formula & symmetry & method & remark & energy relative to the P-31m phase [meV atom⁻¹] \\
\hline
HfCl$_{3}$ & R-3 & PET-OMAD-S (machine-learned potential) & doubtful: it includes the strain energy of another functional's geometry & 0.48 \\